Calculated properties

We ran r²SCAN on tetragonal AgCuIn2S4 (space group I-42m, #121) and found that its lowest optical phonon frequency at Γ (imaginary shown as negative) is 48.68 cm⁻¹.
We ran rev-vdW-DF2 on 1T-hafnium diselenide (space group P-3m1, #164) (-1% uniaxial strain along [0001]) and found that its lowest optical phonon frequency at Γ (imaginary shown as negative) is 95.39 cm⁻¹, its κl,avg (300 K) is 8.085 W/m-K, its lattice thermal conductivity perpendicular to the c axis at 300 K is 10.75 W/m-K, its c-axis κ_lat at 300 K is 2.763 W/m-K and its isotropic average of the lattice thermal conductivity tensor at 300 K in the absence of isotopic disorder is 8.169 W/m-K.
We ran MACE-MPA-0 (machine-learned potential) on tetragonal Cu2O5Sc2Se2Sr3 (space group I4/mmm, #139) and found that its lowest optical phonon frequency at Γ (imaginary shown as negative) is -60.74 cm⁻¹.
When orthorhombic Na2O2Zn (space group Ibam, #72) is calculated with PBEsol, the lowest optical phonon frequency at Γ (imaginary shown as negative) is -73.68 cm⁻¹, the average high-frequency dielectric constant is 3.629 and the orientationally averaged refractive index in the long-wavelength limit is 1.905.
When rhombohedral Na4P2Ra (space group R-3m, #166) is calculated with HSE06, the lowest optical phonon frequency at Γ (imaginary shown as negative) is 57.18 cm⁻¹.
We ran LDA on trigonal tin selenide (space group P3m1, #156) (-1.2% biaxial strain in the (0001) plane) (remark: doubtful: it relaxed to a cell whose proportions differ from the given one's by over 8%) and found that its lowest optical phonon frequency at Γ (imaginary shown as negative) is 139.9 cm⁻¹.
We ran SOGGA11 on NbAs (space group I41md) (+1.2% biaxial strain in the (100) plane) and found that its lowest optical phonon frequency at Γ (imaginary shown as negative) is 136.6 cm⁻¹.
We ran PET-OMAD-S (machine-learned potential) on Mo2Ru2CoIrSi6 (space group Fmm2) and found that its lowest optical phonon frequency at Γ (imaginary shown as negative) is 124.6 cm⁻¹.
When tetragonal CoIrSi2Sr2 (space group P-4m2, #115) is calculated with PBEsol, the lowest optical phonon frequency at Γ (imaginary shown as negative) is 97.21 cm⁻¹.
We ran HSE06 on Ca4OS3 (space group Pmn21) (+2.4% shear strain between [100] and [010]) and found that its lowest optical phonon frequency at Γ (imaginary shown as negative) is 48.43 cm⁻¹.
We ran PET-OMat-S (machine-learned potential) on monoclinic molybdenum diphosphide (space group C2/m, #12) (+3% biaxial strain in the (001) plane) and found that its lowest optical phonon frequency at Γ (imaginary shown as negative) is 164.5 cm⁻¹.
We ran HSE06 on tetragonal Ag2GaS4Y (space group I-4, #82) and found that its lowest optical phonon frequency at Γ (imaginary shown as negative) is 35.41 cm⁻¹.
When orthorhombic N2ScV2 (space group Immm, #71) is calculated with PBEsol, the lowest optical phonon frequency at Γ (imaginary shown as negative) is 225.3 cm⁻¹, the dimensionless electron–phonon coupling λel-ph is 0.378 and the electronic mean free path at T = 300 K is 6.675 nm.
When Ba4PtP (space group P2/m) (+1% biaxial strain in the (010) plane) is calculated with HSE06, the lowest optical phonon frequency at Γ (imaginary shown as negative) is 46.13 cm⁻¹.
When cubic IrRh3 (space group Pm-3m, #221) (+3% uniaxial strain along [001], other dimensions held) is calculated with HSE06, the lowest optical phonon frequency at Γ (imaginary shown as negative) is 147.0 cm⁻¹.
When trigonal STe3Zn4 (space group P3m1, #156) is calculated with PBEsol, the lowest optical phonon frequency at Γ (imaginary shown as negative) is 33.82 cm⁻¹.
We ran PET-MAD-S 1.6 (machine-learned potential) on cubic MgNi2Zr (space group Fm-3m, #225) (+0.75% shear strain between [001] and [110]) and found that its lowest optical phonon frequency at Γ (imaginary shown as negative) is 95.04 cm⁻¹.
We ran r²SCAN on monoclinic BeHgS2Se2Zn2 (space group P2, #3) (+1.5% shear strain between [001] and [010]) and found that its lowest optical phonon frequency at Γ (imaginary shown as negative) is 47.52 cm⁻¹.
We ran r²SCAN on triclinic Hf2NbS12V5 (space group P1, #1) (+1.2% biaxial strain in the (001) plane) and found that its lowest optical phonon frequency at Γ (imaginary shown as negative) is 67.04 cm⁻¹.
We ran PBEsol on cubic FeOSc3 (space group Pm-3m, #221) (-0.5% biaxial strain in the (111) plane) and found that its lowest optical phonon frequency at Γ (imaginary shown as negative) is 111.8 cm⁻¹.
When orthorhombic Si6TaV2 (space group C222, #21) is calculated with PBEsol, the lowest optical phonon frequency at Γ (imaginary shown as negative) is 134.8 cm⁻¹, the dimensionless electron–phonon coupling λel-ph is 0.350 and the electronic mean free path at T = 300 K is 5.281 nm.
We ran PBEsol on tetragonal AlCInTi2 (space group P4/mmm, #123) and found that its lowest optical phonon frequency at Γ (imaginary shown as negative) is 162.7 cm⁻¹, its ρab (phonon-limited, 300 K) is 42.23 micro-ohm cm, its phonon-limited resistivity along the c axis at 300 K is 40.35 micro-ohm cm, its dimensionless electron–phonon coupling λel-ph is 0.488 and its electronic mean free path at T = 300 K is 3.388 nm.
When triclinic In2SSe5 (space group P1, #1) (+2% uniaxial strain along [001]) is calculated with HSE06+D3(BJ), the lowest optical phonon frequency at Γ (imaginary shown as negative) is 38.15 cm⁻¹.
We ran MACE-MPA-0 (machine-learned potential) on tetragonal CoSc4 (space group I4/m, #87) (-0.5% biaxial strain in the (100) plane) and found that its lowest optical phonon frequency at Γ (imaginary shown as negative) is 96.98 cm⁻¹.